First-principles data

Task: estimate the r2SCAN+rVV10 result for a (1 0 0) slab of NiSr2O3Cl (space group P4/nmm, no. 129) (9.5 Å film).
Answer: magnetic moment per atom 0.14 Bohr magnetons per atom

Task: estimate the HSEsol result for the point defect Co_Ru in RuMgAs (space group P4/nmm, no. 129) (1 in 8).
Answer: density of states within about 0.4 eV of the Fermi energy 0.367 states/eV per atom

Task: estimate the r2SCAN+SOC result for the neutral point defect C_i in NbTi5CN5 (space group P3m1, no. 156) (48-atom cell, from the pure elements) (remark: doubtful: it includes the strain energy of another functional's geometry).
Answer: defect formation energy 7.10 eV

Q: What does HISS give for a (1 1 0) slab of CrNb3 (space group Fm-3m, no. 225) (6.7 Å film) (remark: doubtful: it includes the strain energy of another functional's geometry)?
A: The specific surface energy is 2.56 J m⁻².

Task: estimate the r2SCAN result for N substituting for O (site 12 of 13) in Ta3V3O13 (space group Cm) (1 in 26).
Answer: net μ_spin per cell 7 μ_B and largest on-site spin moment 1.382 μ_B

Task: estimate the OFR2 result for Ba3SrTa2O9 (space group P-3m1).
Answer: E_f -3.11 eV/atom

Q: What does vdW-DF-cx give for a sheet of PtLaI (space group P-3m1, no. 164) (2 layers)?
A: The E_vac − E_VBM is 4.96 eV.

Q: What does r2SCAN+D3(BJ) give for NbSe5 (space group Cmcm, no. 63) (remark: doubtful)?
A: The density of states within about 0.4 eV of the Fermi energy is 0.366 states/eV per atom.

Task: estimate the GAM result for the point defect Sb_Ta (site 1 of 2) in PbTa3S6 (space group P63/mcm, no. 193) (1 in 12).
Answer: density of states within about 0.4 eV of the Fermi energy 0.318 states/eV per atom

Task: estimate the r2SCAN+D3(BJ) result for Sc2H2ClBr3 (space group P3m1, no. 156).
Answer: unit-cell parameter a 3.555 Å and unit-cell parameter c 13.60 Å

Q: What does LDA give for BiYIr4O12 (space group C2/m, no. 12) (remark: doubtful: it includes the strain energy of another functional's geometry)?
A: The E_f is -1.55 eV/atom.

Task: estimate the PET-OMat-S (machine-learned potential) result for perovskite VGdO3 (remark: not the ground state).
Answer: lowest zone-centre optic mode frequency (negative when imaginary) 81.41 cm-1

Task: estimate the r2SCAN result for WIrO6 (space group Fm-3m).
Answer: density of states within about 0.4 eV of the Fermi energy 0.515 states/eV per atom

Task: estimate the r2SCAN result for the point defect Ag_Cu in Cu4Ni4Ca3 (space group I-42m, no. 121) (1 in 12).
Answer: density of states within about 0.4 eV of the Fermi energy 0.654 states/eV per atom

Q: What does rVV10 give for a sheet of AsP3 (space group Cm, no. 8) (3 layers) (remark: doubtful)?
A: The E_vac − E_VBM is 5.55 eV.

Q: What does r2SCAN+rVV10 give for Ni4Sr4SbAs3N2 (space group P1, no. 1) (remark: doubtful: it includes the strain energy of another functional's geometry)?
A: The alloy formation enthalpy from the C2/m parent compounds Sr2Ni2As2N and Sr2Ni2Sb2N is 11.93 meV atom⁻¹.